Simulation summary

Ge incorporated on the Al sublattice in AlGaLa (No. 194) (1 in 8) was studied in HSE12s, where its near-Fermi-level density of states (DOS, window half-width ≈ 0.4 eV) equals 0.431 states/eV per atom.
Within LDA, Nb3N (No. 62) is found to have a near-Fermi-level density of states (DOS, window half-width ≈ 0.4 eV) of 0.548 states/eV per atom.
Bi substituting for Co in Fe2CoGe (F-43m) (1 in 8) was studied in PBEsol, where its near-Fermi-level density of states (DOS, window half-width ≈ 0.4 eV) equals 0.690 states/eV per atom, its spin polarisation near the Fermi level equals -20.24 %, its total magnetic moment per cell equals 41.48 μ_B and its max. atomic spin moment m_s equals 2.705 μ_B.
Ge incorporated on the Al sublattice (next to 2 Al, 4 B and 8 Ru) in Al3Ru4B2 (No. 123) (1 in 12) was studied in r²SCAN, where its near-Fermi-level density of states (DOS, window half-width ≈ 0.4 eV) equals 0.243 states/eV per atom.
Within PBEsol, Cu incorporated on the Ag sublattice in GaAg2SrGe (No. 107) (1 in 10) is found to have a near-Fermi-level density of states (DOS, window half-width ≈ 0.4 eV) of 0.401 states/eV per atom.
Ta substituting for Ti in TiAl7 (C2/m) (1 in 9) was studied in PBEsol (remark: doubtful), where its near-Fermi-level density of states (DOS, window half-width ≈ 0.4 eV) equals 0.497 states/eV per atom.
rocksalt mercuric telluride was studied in PBEsol+SOC, where its near-Fermi-level density of states (DOS, window half-width ≈ 0.4 eV) equals 0.540 states/eV per atom.
Ga substituting for Zn (next to 1 Ni and 2 Zn) in La2NiZn3 (Pmm2) (1 in 12) was studied in HSE06, where its near-Fermi-level density of states (DOS, window half-width ≈ 0.4 eV) equals 0.644 states/eV per atom.
Within HSE06, neutral Ir on the Pt site (next to 8 Al and 4 Ir) in Al3Pt2Ir (No. 139) (24-atom cell) is found to have a near-Fermi-level density of states (DOS, window half-width ≈ 0.4 eV) of 0.172 states/eV per atom.
As substituting for N (site 2 of 5) in Hf3ZrTiN5 (R3m) (1 in 20) was studied in PBEsol, where its near-Fermi-level density of states (DOS, window half-width ≈ 0.4 eV) equals 0.329 states/eV per atom.
Au incorporated on the Cu sublattice in CuMgCa (No. 129) (25% Au) was studied in LDA (VWN), where its near-Fermi-level density of states (DOS, window half-width ≈ 0.4 eV) equals 0.569 states/eV per atom.
Mg incorporated on the Zn sublattice (6-fold site) in Zn2Sc (No. 194) (1 in 24) was studied in r²SCAN, where its near-Fermi-level density of states (DOS, window half-width ≈ 0.4 eV) equals 0.754 states/eV per atom.